Computed values

We ran DFT-r2SCAN on boron nitride (BN) [F-43m] (+3.6% [111] uniaxial strain, lateral dimensions fixed) and found that its energy relative to the unstrained structure is 21.70 meV atom⁻¹ and its axial stress under uniaxial loading (tensile positive) is 31.84 GPa.
We ran DFT-PBEsol on HgSc2Se2Te2 [C2] (+3% biaxial strain in the (001) plane, other dimensions held) and found that its energy relative to the unstrained structure is 8.655 meV atom⁻¹ and its direction-averaged in-plane stress σip (positive for tension) is 1.351 GPa.
When Sr2Ca2Mg2AsP3 [Cm] ([001]–[010] shear strain: +1.5%) is calculated with DFT-r2SCAN, the energy relative to the unstrained structure is 0.714 meV atom⁻¹ and the shearing stress (τ) is 0.604 GPa.
When Al4N2PSb [Pm] (+1.5% [001] uniaxial strain) is calculated with SevenNet-0 (machine-learned potential), the energy relative to the unstrained structure is 0.975 meV atom⁻¹ and the axial stress under uniaxial loading (tensile positive) is 1.228 GPa.
When PdPtSn2S8 [P-1] (+3.6% equibiaxial strain in (100), other strain components zero) is calculated with rev-vdW-DF2, the energy relative to the unstrained structure is 28.86 meV atom⁻¹ and the direction-averaged in-plane stress σip (positive for tension) is 5.672 GPa.
When kesterite copper zinc tin sulfide (+1.2% isotropic strain within the (001) plane) is calculated with r2SCAN+SOC, the energy relative to the unstrained structure is 1.504 meV atom⁻¹ and the direction-averaged in-plane stress σip (positive for tension) is 1.004 GPa.
When wurtzite boron monophosphide (+1% isotropic strain within the (10-10) plane) is calculated with PBEsol+D3(BJ), the energy relative to the unstrained structure is 3.200 meV atom⁻¹ and the direction-averaged in-plane stress σip (positive for tension) is 4.369 GPa.
When molybdenum dinitride (MoN2) [P-6m2] (+0.75% isotropic strain within the (0001) plane) is calculated with DFT-PBEsol, the energy relative to the unstrained structure is 2.065 meV atom⁻¹ and the direction-averaged in-plane stress σip (positive for tension) is 4.827 GPa.